Relaxed structures from a DFT study of these cases:
- atomic O on the Ni/Si-terminated NiSi(010) surface; axes b < a < c, 1.7 O atoms/nm²
- subsurface interstitial O under the Ni/Si-terminated NiSi(010) surface; axes b < a < c, 1.7 O atoms/nm²
- inward diffusion of O at the Ni/Si-terminated NiSi(010) surface; axes b < a < c, 1.7 O atoms/nm²
- outward diffusion of O at the Ni/Si-terminated NiSi(010) surface; axes b < a < c, 1.7 O atoms/nm²
- the transition state for diffusion of O into the Ni/Si-terminated NiSi(010) surface; axes b < a < c, 1.7 O atoms/nm²

They can include metastable forms, forms that only their symmetry keeps from distorting, and reference structures, such as a clean host or a free molecule. Many lattices were held, and may come from another functional. Learned potentials proposed many of the starting structures, and made any amorphous part.

A slab (28 Ni, 1 O and 28 Si atoms), relaxed in rev-vdW-DF2 with the first 16 atoms held:
57
Lattice="7.6088 0 0 -0.6272 7.5829 0 0 0 23.6" pbc="T T F"
Ni 6.301 1.15 5.5
Ni 0.941 2.583 5.5
Si 3.208 2.787 5.5
Si 6.317 3.427 5.5
Ni 2.183 4.942 5.5
Ni 4.431 6.374 5.5
Si 6.699 6.578 5.5
Si 2.199 7.218 5.5
Si 4.782 0.365 7.181
Si 0.283 1.005 7.181
Ni 2.55 1.209 7.181
Ni 4.799 2.641 7.181
Si 0.664 4.156 7.181
Si 3.774 4.796 7.181
Ni 6.041 5 7.181
Ni 0.681 6.433 7.181
Si 3.204 2.792 8.84
Si 6.32 3.406 8.829
Si 6.692 6.582 8.838
Si 2.203 7.201 8.836
Ni 6.293 1.137 8.874
Ni 0.934 2.573 8.868
Ni 2.172 4.931 8.877
Ni 4.424 6.362 8.862
Si 4.766 0.359 10.525
Si 0.291 0.991 10.521
Ni 2.561 1.211 10.504
Ni 4.804 2.644 10.534
Si 0.64 4.16 10.522
Si 3.786 4.772 10.517
Ni 6.04 4.992 10.499
Ni 0.679 6.438 10.534
Ni 6.289 1.152 12.166
Ni 0.933 2.576 12.168
Si 3.191 2.772 12.211
Si 6.326 3.455 12.229
Ni 2.199 4.924 12.155
Ni 4.417 6.351 12.205
Si 6.642 6.57 12.157
Si 2.228 7.22 12.179
Ni 0.672 6.423 13.685
Si 0.286 0.983 13.827
Ni 4.806 2.641 13.828
Si 0.679 4.172 13.846
Si 4.755 0.363 13.863
Ni 2.553 1.134 13.91
Si 3.83 4.779 13.873
Ni 6.093 5.032 13.986
Ni 6.252 1.125 15.355
Ni 0.936 2.542 15.351
Ni 2.227 4.813 15.374
Si 3.21 2.755 15.496
Si 6.418 3.365 15.521
Ni 4.331 6.392 15.461
Si 6.743 6.734 15.551
Si 1.964 7.066 15.577
O 0.542 6.813 16.543

A slab (28 Ni, 1 O and 28 Si atoms), relaxed in rev-vdW-DF2 with the first 16 atoms held:
57
Lattice="7.6088 0 0 -0.6272 7.5829 0 0 0 23.6" pbc="T T F"
Ni 6.301 1.15 5.5
Ni 0.941 2.583 5.5
Si 3.208 2.787 5.5
Si 6.317 3.427 5.5
Ni 2.183 4.942 5.5
Ni 4.431 6.374 5.5
Si 6.699 6.578 5.5
Si 2.199 7.218 5.5
Si 4.782 0.365 7.181
Si 0.283 1.005 7.181
Ni 2.55 1.209 7.181
Ni 4.799 2.641 7.181
Si 0.664 4.156 7.181
Si 3.774 4.796 7.181
Ni 6.041 5 7.181
Ni 0.681 6.433 7.181
Si 3.202 2.777 8.846
Si 6.314 3.413 8.847
Si 6.694 6.573 8.849
Ni 6.3 1.142 8.879
Ni 0.932 2.555 8.866
Ni 2.155 4.936 8.852
Ni 4.436 6.381 8.87
Si 2.202 7.221 8.853
Si 3.766 4.784 10.447
Si 4.792 0.398 10.532
Si 0.306 0.975 10.549
Ni 2.58 1.224 10.545
Si 0.605 4.101 10.517
Ni 0.666 6.425 10.507
Ni 4.798 2.669 10.581
Ni 6.048 4.957 10.562
Ni 2.022 4.968 12.025
Ni 4.478 6.385 12.059
Ni 6.376 1.126 12.242
Ni 0.999 2.547 12.235
Si 2.238 7.188 12.202
Si 6.367 3.406 12.329
Si 6.741 6.481 12.273
Si 3.34 2.704 12.362
O 3.524 4.326 13.042
Si 4.919 0.198 13.908
Si 0.36 0.938 13.921
Ni 2.646 1.122 13.9
Ni 0.759 6.383 13.924
Si 0.812 4.107 13.965
Ni 4.997 2.421 14.109
Ni 6.23 4.918 14.126
Si 4.06 4.474 14.654
Ni 1.052 2.448 15.491
Si 2.398 7.055 15.53
Ni 6.446 0.996 15.584
Ni 4.573 6.364 15.593
Si 6.578 3.251 15.678
Ni 2.151 4.784 15.71
Si 6.872 6.592 15.682
Si 3.285 2.493 15.802

A slab (28 Ni, 1 O and 28 Si atoms), relaxed in rev-vdW-DF2 with the first 16 atoms held:
57
Lattice="7.6088 0 0 -0.6272 7.5829 0 0 0 23.6" pbc="T T F"
Ni 6.301 1.15 5.5
Ni 0.941 2.583 5.5
Si 3.208 2.787 5.5
Si 6.317 3.427 5.5
Ni 2.183 4.942 5.5
Ni 4.431 6.374 5.5
Si 6.699 6.578 5.5
Si 2.199 7.218 5.5
Si 4.782 0.365 7.181
Si 0.283 1.005 7.181
Ni 2.55 1.209 7.181
Ni 4.799 2.641 7.181
Si 0.664 4.156 7.181
Si 3.774 4.796 7.181
Ni 6.041 5 7.181
Ni 0.681 6.433 7.181
Si 3.202 2.8 8.84
Si 6.316 3.422 8.848
Si 6.681 6.568 8.845
Si 2.206 7.208 8.835
Ni 6.298 1.145 8.869
Ni 0.93 2.571 8.871
Ni 2.171 4.927 8.878
Ni 4.419 6.361 8.863
Si 4.763 0.408 10.485
Si 0.287 0.974 10.529
Ni 2.557 1.227 10.506
Ni 4.806 2.664 10.547
Si 0.618 4.137 10.535
Ni 0.688 6.426 10.507
Si 3.768 4.784 10.55
Ni 6.036 4.987 10.555
Ni 4.407 6.471 12.054
Ni 6.317 1.131 12.226
Ni 0.919 2.548 12.181
Si 3.222 2.776 12.24
Ni 2.151 4.909 12.184
Si 6.72 6.5 12.203
Si 2.192 7.224 12.2
Si 6.285 3.445 12.308
Ni 0.737 6.387 13.825
Si 4.742 0.443 13.854
Si 0.296 0.91 13.886
Ni 2.573 1.2 13.893
Si 0.76 4.007 13.959
Ni 4.74 2.75 14.055
Si 3.427 4.687 14.056
O 4.591 5.897 14.135
Ni 6.314 4.883 14.176
Ni 6.243 1.001 15.442
Ni 1.001 2.272 15.584
Si 6.535 3.234 15.666
Ni 1.94 4.895 15.672
Si 6.879 6.672 15.731
Ni 3.581 6.833 15.682
Si 3.163 2.89 15.808
Si 1.524 7.532 15.935

A slab (28 Ni, 1 O and 28 Si atoms), relaxed in rev-vdW-DF2 with the first 16 atoms held:
57
Lattice="7.6088 0 0 -0.6272 7.5829 0 0 0 23.6" pbc="T T F"
Ni 6.301 1.15 5.5
Ni 0.941 2.583 5.5
Si 3.208 2.787 5.5
Si 6.317 3.427 5.5
Ni 2.183 4.942 5.5
Ni 4.431 6.374 5.5
Si 6.699 6.578 5.5
Si 2.199 7.218 5.5
Si 4.782 0.365 7.181
Si 0.283 1.005 7.181
Ni 2.55 1.209 7.181
Ni 4.799 2.641 7.181
Si 0.664 4.156 7.181
Si 3.774 4.796 7.181
Ni 6.041 5 7.181
Ni 0.681 6.433 7.181
Si 3.193 2.803 8.823
Si 6.32 3.427 8.843
Si 6.681 6.569 8.835
Si 2.216 7.204 8.827
Ni 6.291 1.144 8.862
Ni 0.93 2.578 8.883
Ni 2.172 4.931 8.888
Ni 4.427 6.356 8.868
Si 4.774 0.357 10.527
Si 0.278 0.979 10.514
Ni 2.565 1.214 10.485
Ni 4.79 2.643 10.49
Si 0.622 4.166 10.547
Si 3.792 4.787 10.541
Ni 0.686 6.439 10.496
Ni 6.048 4.99 10.58
Ni 0.967 2.56 12.121
Ni 6.265 1.164 12.183
Si 3.221 2.806 12.193
Si 6.255 3.41 12.24
Ni 2.19 4.951 12.163
Ni 4.421 6.359 12.218
Si 6.697 6.615 12.161
Si 2.226 7.232 12.16
Si 0.3 0.994 13.77
Ni 2.551 1.209 13.836
O 6.812 4.224 13.773
Ni 0.794 6.532 13.823
Si 4.704 0.272 13.936
Ni 4.65 2.56 13.937
Si 0.975 4.107 13.886
Si 3.918 4.863 14.059
Ni 5.935 6.076 14.34
Ni 6.282 1.099 15.317
Si 6.315 3.407 15.392
Ni 0.876 2.419 15.479
Ni 2.155 4.956 15.519
Si 3.102 2.867 15.568
Ni 4.055 6.557 15.748
Si 1.975 7.356 15.748
Si -0.413 7.155 15.948

A slab (28 Ni, 1 O and 28 Si atoms), relaxed in rev-vdW-DF2 with the first 16 atoms held:
57
Lattice="7.6088 0 0 -0.6272 7.5829 0 0 0 23.6" pbc="T T F"
Ni 6.301 1.15 5.5
Ni 0.941 2.583 5.5
Si 3.208 2.787 5.5
Si 6.317 3.427 5.5
Ni 2.183 4.942 5.5
Ni 4.431 6.374 5.5
Si 6.699 6.578 5.5
Si 2.199 7.218 5.5
Si 4.782 0.365 7.181
Si 0.283 1.005 7.181
Ni 2.55 1.209 7.181
Ni 4.799 2.641 7.181
Si 0.664 4.156 7.181
Si 3.774 4.796 7.181
Ni 6.041 5 7.181
Ni 0.681 6.433 7.181
Si 3.194 2.729 8.842
Si 6.363 3.415 8.83
Ni 2.147 4.934 8.841
Ni 6.311 1.119 8.857
Ni 0.928 2.583 8.917
Ni 4.416 6.4 8.896
Si 6.707 6.598 8.852
Si 2.158 7.203 8.874
Si 3.91 4.656 10.236
Ni 4.901 2.547 10.432
Ni 6.071 5.047 10.539
Si 4.74 0.315 10.602
Si 0.224 1.031 10.598
Ni 2.509 1.207 10.567
Si 0.647 4.208 10.608
Ni 0.644 6.483 10.604
O 3.225 4.203 11.7
Si 3.244 2.57 12.236
Ni 6.24 1.212 12.259
Ni 0.826 2.613 12.292
Si 6.227 3.494 12.28
Si 6.648 6.613 12.307
Ni 4.387 6.513 12.395
Si 2.115 7.282 12.351
Ni 1.848 5.098 12.626
Si 4.721 0.481 14.04
Si 0.151 1.103 14.022
Ni 2.443 1.296 14.007
Ni 4.675 2.75 14.016
Ni 5.923 5.067 14.003
Si 0.441 4.177 14.091
Si 3.694 4.982 14.138
Ni 0.496 6.547 14.078
Ni 1.983 5.038 15.535
Ni 6.174 1.236 15.623
Ni 0.772 2.607 15.633
Si 3.006 2.991 15.57
Si 6.23 3.504 15.738
Ni 4.296 6.513 15.667
Si 6.542 6.755 15.712
Si 2.141 7.303 15.653

A slab (28 Ni, 1 O and 28 Si atoms), relaxed in rev-vdW-DF2 with the first 16 atoms held:
57
Lattice="7.6088 0 0 -0.6272 7.5829 0 0 0 23.6" pbc="T T F"
Ni 6.301 1.15 5.5
Ni 0.941 2.583 5.5
Si 3.208 2.787 5.5
Si 6.317 3.427 5.5
Ni 2.183 4.942 5.5
Ni 4.431 6.374 5.5
Si 6.699 6.578 5.5
Si 2.199 7.218 5.5
Si 4.782 0.365 7.181
Si 0.283 1.005 7.181
Ni 2.55 1.209 7.181
Ni 4.799 2.641 7.181
Si 0.664 4.156 7.181
Si 3.774 4.796 7.181
Ni 6.041 5 7.181
Ni 0.681 6.433 7.181
Si 3.182 2.751 8.846
Si 6.308 3.404 8.779
Ni 4.419 6.379 8.844
Si 6.738 6.641 8.828
Ni 6.325 1.14 8.91
Ni 0.923 2.572 8.91
Ni 2.167 4.909 8.885
Si 2.207 7.201 8.858
Ni 5.97 5.163 10.316
Ni 4.763 2.564 10.44
Si 4.847 0.293 10.594
Si 0.319 0.955 10.627
Ni 2.599 1.122 10.606
Si 3.797 4.74 10.552
Ni 0.729 6.406 10.585
Si 0.893 4.028 10.683
O 6.899 3.874 11.322
Ni 6.361 0.981 12.344
Si 3.391 2.691 12.284
Ni 2.282 4.849 12.305
Ni 4.482 6.278 12.267
Si 6.752 6.456 12.324
Si 2.255 7.143 12.305
Ni 1.184 2.357 12.442
Si 6.62 3.139 12.8
Si 4.879 0.214 14.04
Ni 4.862 2.525 14.016
Si 3.916 4.737 14.023
Ni 0.777 6.311 14.002
Si 0.419 0.838 14.06
Ni 2.701 1.053 14.063
Si 0.876 4.044 14.085
Ni 6.175 4.908 14.153
Ni 6.381 1.016 15.571
Ni 1.038 2.411 15.611
Ni 2.321 4.81 15.624
Ni 4.517 6.254 15.649
Si 3.29 2.746 15.675
Si 6.801 6.555 15.738
Si 2.363 7.073 15.702
Si 6.489 3.282 15.761

A slab (28 Ni, 1 O and 28 Si atoms), relaxed in rev-vdW-DF2 with the first 16 atoms held:
57
Lattice="7.6088 0 0 -0.6272 7.5829 0 0 0 23.6" pbc="T T F"
Ni 6.301 1.15 5.5
Ni 0.941 2.583 5.5
Si 3.208 2.787 5.5
Si 6.317 3.427 5.5
Ni 2.183 4.942 5.5
Ni 4.431 6.374 5.5
Si 6.699 6.578 5.5
Si 2.199 7.218 5.5
Si 4.782 0.365 7.181
Si 0.283 1.005 7.181
Ni 2.55 1.209 7.181
Ni 4.799 2.641 7.181
Si 0.664 4.156 7.181
Si 3.774 4.796 7.181
Ni 6.041 5 7.181
Ni 0.681 6.433 7.181
Ni 6.26 1.148 8.819
Si 3.199 2.784 8.844
Si 2.216 7.186 8.831
Ni 0.929 2.621 8.93
Si 6.332 3.432 8.864
Ni 2.182 4.924 8.865
Ni 4.433 6.341 8.855
Si 6.704 6.567 8.86
Si 0.244 0.997 10.374
Si 4.792 0.329 10.522
Ni 2.616 1.196 10.469
Ni 4.801 2.624 10.518
Si 3.791 4.749 10.52
Ni 6.038 5.01 10.525
Ni 0.703 6.398 10.56
Si 0.719 4.127 10.682
Ni 6.187 1.033 12.222
O 0.163 3.378 12.241
Ni 2.336 4.958 12.227
Ni 4.456 6.327 12.221
Ni 1.109 0.759 12.333
Si 3.04 2.678 12.302
Si 6.012 3.388 12.265
Si 6.706 6.511 12.286
Si 2.345 7.193 12.308
Si 0.728 4.14 13.821
Si 4.87 0.289 14.002
Ni 4.799 2.593 13.993
Si 3.784 4.758 13.971
Ni 6.023 4.984 13.965
Ni 0.704 6.376 14.003
Ni 2.669 1.158 14.157
Si 0.301 0.943 14.333
Ni 0.984 2.672 15.497
Si 6.458 3.36 15.521
Ni 2.185 4.877 15.544
Ni 4.427 6.267 15.589
Ni 6.195 1.067 15.672
Si 3.234 2.849 15.667
Si 6.67 6.517 15.69
Si 2.336 7.103 15.677
